{"formula": "orthorhombic YAuZn₂ intermetallic", "sg": "Cmcm", "xc": "r2SCAN meta-GGA", "gold electric field gradient (V_zz) [×10²¹ V/m²]": -13.5, "asymmetry parameter η of the Au EFG tensor": 0.91, "unsigned quadrupole coupling constant (QCC) of Au [MHz]": 179, "frequency of the uppermost Au NQR line [MHz]": 101}
{"formula": "rhombohedral SrLa₂Ni intermetallic", "sg": "R3m", "xc": "r2SCAN meta-GGA", "Fermi-surface rms average of v_F [×10⁵ m/s]": 2.94, "spin polarization of the current [%]": 6}
{"formula": "rhombohedral magnesium vanadium oxide (Mg₃V₂O₈)", "sg": "R3̄m", "case": "substitutional Tm impurity at the Mg site", "xc": "r²SCAN with HSE06 band edges", "remark": "further charges may be stable; 4f levels left out", "(0/+) CTL below the CBM [eV]": 0.89}
{"formula": "hexagonal YNiIn intermetallic", "sg": "P6̄2m", "xc": "r2SCAN meta-GGA", "first (lowest) plasmon energy [eV]": 13.05, "hyperbolic spectral bandwidth Δ(ħω) [eV]": 0.00}
{"formula": "monoclinic La₂IrAu intermetallic", "sg": "P2₁/m", "xc": "r2SCAN meta-GGA", "unsigned quadrupole coupling constant (QCC) of Au [MHz]": 315, "frequency of the uppermost Au NQR line [MHz]": 173}
{"formula": "orthorhombic KHgI₃·H₂O", "sg": "Pna2₁", "xc": "r²SCAN+rVV10", "mercury electric field gradient (V_zz) [×10²¹ V/m²]": -17.1, "asymmetry parameter η of the Hg EFG tensor": 0.87}
{"formula": "orthorhombic Sc₅RhPt₂ intermetallic", "sg": "Pbam", "xc": "r2SCAN meta-GGA", "platinum electric field gradient (V_zz) [×10²¹ V/m²]": -28.6, "asymmetry parameter η of the Pt EFG tensor": 0.86}
{"formula": "tetragonal cesium palladium mercury hydride (Cs₂PdHg₂H₄)", "sg": "I4/mmm", "xc": "r²SCAN shifted to the HSE06 gap", "long-wavelength index of refraction": 3.33, "refractive index at 589 nm": 1.89}